Calculated properties

When a S dopant on a N site (site 4 of 4) in GeSi₂N₄ in R3m, rhombohedral (sublattice concentration 1/16) is calculated with DFT (PBE) (remark: doubtful), the substitution energy E_sub is 3.87 eV.

When a S dopant on a Sb site in GaSb (gallium antimonide) (sublattice concentration 1/16) is calculated with PET-MAD-S 1.6 (machine-learned potential), the substitution energy E_sub is -0.05 eV.

When a Sb dopant on a S site (next to 1 Be and 3 Zn) in Mg₂BeZn₂S₅ (magnesium beryllium zinc sulfide) in R3m, rhombohedral (sublattice concentration 1/20) is calculated with PET-OMat-S (machine-learned potential), the substitution energy E_sub is 3.40 eV.

When Ti substituting for Mn in AlB2-type MnB2 in P6/mmm (1 in 8) is calculated with PET-OMat-S (machine-learned potential), the substitution energy E_sub is -1.87 eV.

When a Nb dopant on a Zr site in MgCu2-type ZrZn₂ (sublattice concentration 1/8) is calculated with DFT (r2SCAN), the substitution energy E_sub is 0.47 eV.

When a Ge dopant on a Sb site in Mg₄InSb (magnesium indium antimonide) in R3̄m, rhombohedral (sublattice concentration 1/4) is calculated with PET-OMat-S (machine-learned potential), the substitution energy E_sub is 0.14 eV.

We ran DFT (LDA) on a Cl dopant on an O site (next to 2 Ta and 1 W) in WTaO₄ (tungsten tantalum oxide) in P4̄2₁m, tetragonal (sublattice concentration 1/16) (remark: doubtful: it includes the strain energy of another functional's geometry) and found that its substitution energy E_sub is 3.58 eV.

We ran SevenNet-0+D3(BJ) (machine-learned potential) on a Sb dopant on a Se site in MoSeTe in P6̄m2, hexagonal (sublattice concentration 1/8) and found that its substitution energy E_sub is 0.91 eV.

We ran PET-MAD-S 1.6 (machine-learned potential) on a Sr dopant on a Na site in NaYS₂ (sodium yttrium sulfide) in R3̄m, rhombohedral (sublattice concentration 1/7) and found that its substitution energy E_sub is -1.34 eV.

When S substituting for Se in 1T-TiSe2 in P-3m1 (1 in 18) is calculated with rev-vdW-DF2, the substitution energy E_sub is -0.47 eV.

We ran DFT (r2SCAN) on As substituting for S (site 2 of 4) in TiMoS4 in R3m (1 in 16) (remark: doubtful: it includes the strain energy of another functional's geometry) and found that its substitution energy E_sub is 2.39 eV.

We ran PET-OMat-S (machine-learned potential) on Hf substituting for Zr in ZrNb2CN2 in C2/m (1 in 5) and found that its substitution energy E_sub is -0.09 eV.

When a Co dopant on an Al site in Mg₂GaAl₃O₈ (magnesium gallium aluminum oxide) in R3̄m, rhombohedral (sublattice concentration 1/6) is calculated with DFT (PBEsol), the substitution energy E_sub is 5.14 eV.

We ran optB88-vdW on Br substituting for S (next to 2 Pd and 1 Pt) in PtPdTe2S2 in Pm (1 in 8) (remark: doubtful: it includes the strain energy of another functional's geometry) and found that its substitution energy E_sub is 0.02 eV.

We ran DFT (LDA) on a Fe dopant on an Al site in L12 TaAl₃ (sublattice concentration 1/24) (remark: doubtful: it includes the strain energy of another functional's geometry) and found that its substitution energy E_sub is -0.89 eV.

We ran DFT (r2SCAN) on an As dopant on a S site (next to 2 Mo and 1 Re) in MoReS₂Te₂ in Imm2, orthorhombic (sublattice concentration 1/8) and found that its substitution energy E_sub is 1.49 eV.

We ran DFT (r2SCAN) on a Zn dopant on an Al site in W₂AlGaB₂ (tungsten aluminum gallium boride) in C2, monoclinic (sublattice concentration 1/5) and found that its substitution energy E_sub is 0.47 eV.

When a Hf dopant on a Ta site (site 3 of 3) in Ta₃VO₁₀ (tantalum vanadium oxide) in Amm2, orthorhombic (sublattice concentration 1/9) is calculated with r²SCAN+rVV10 (remark: doubtful: it includes the strain energy of another functional's geometry), the substitution energy E_sub is 0.76 eV.

We ran MACE-MPA-0 (machine-learned potential) on a vanadium dopant on a Hf site in HfWN₂ (hafnium tungsten nitride) in P6̄m2, hexagonal (sublattice concentration 1/9) and found that its substitution energy E_sub is 0.02 eV.

We ran PET-OMat-S (machine-learned potential) on Fe substituting for Os in orthorhombic OsB2 in Pmmn (1 in 8) and found that its substitution energy E_sub is -0.17 eV.

We ran DFT (r2SCAN) on a Ge dopant on a Si site in cubic SrSi₂ (sublattice concentration 1/16) (remark: doubtful: it includes the strain energy of another functional's geometry) and found that its substitution energy E_sub is -0.10 eV.

We ran r²SCAN+rVV10 on an In dopant on a Li site in intermetallic LiMg₂Ga in Fm3̄m, cubic (sublattice concentration 1/8) (remark: doubtful: it includes the strain energy of another functional's geometry) and found that its substitution energy E_sub is 0.81 eV.

When a S dopant on a N site in AlN (aluminum nitride) in F4̄3m, cubic (sublattice concentration 1/27) is calculated with MACE-MPA-0 (machine-learned potential), the substitution energy E_sub is 2.37 eV.

When a Mg dopant on a Zn site in ZnCr₂S₄ (zinc chromium sulfide) in I4₁/amd, tetragonal (sublattice concentration 1/4) is calculated with SevenNet-0 (machine-learned potential), the substitution energy E_sub is -1.13 eV.

When a Te dopant on an As site in MgCdSi₂As₄ in I4̄, tetragonal (sublattice concentration 1/20) is calculated with optB88-vdW (remark: doubtful: it includes the strain energy of another functional's geometry), the substitution energy E_sub is 0.83 eV.

When a Sb dopant on a Te site (site 3 of 4) in WMoSe₂Te₂ in P3m1, trigonal (sublattice concentration 1/12) is calculated with PET-OMat-S (machine-learned potential) (remark: doubtful: it includes the strain energy of another functional's geometry), the substitution energy E_sub is 0.85 eV.

We ran DFT (PBE) on Nb substituting for W in TaWMoN3 in R3 (under +0.75% of biaxial strain in the (0001) plane, 1 in 4) and found that its substitution energy E_sub is -2.21 eV.

When an I dopant on a S site in CdZnSSe in P3m1, trigonal (ε_biaxial = -1%, strain plane (0001) in the ordered-cell basis, doping level 1/9) is calculated with MACE-MPA-0 (machine-learned potential), the substitution energy E_sub is 0.89 eV.

When a Mo dopant on a Ti site (site 1 of 2) in HfZrTi₂N₄ (hafnium zirconium titanium nitride) in I4̄m2, tetragonal (sublattice concentration 1/8) is calculated with WC (remark: doubtful: it includes the strain energy of another functional's geometry), the substitution energy E_sub is 2.98 eV.

When Mg substituting for In in InScGaAlO6 in R3 (1 in 4) is calculated with MACE-MPA-0 (machine-learned potential), the substitution energy E_sub is -1.63 eV.

When an I dopant on a Te site (site 3 of 5) in Ge₂InSbTe₅ in P3m1, trigonal (sublattice concentration 1/20) is calculated with rVV10, the substitution energy E_sub is -0.49 eV.

We ran DFT (PBEsol) on P substituting for S in Cd2SSe in P3m1 (1 in 9) (remark: doubtful: it includes the strain energy of another functional's geometry) and found that its substitution energy E_sub is 2.24 eV.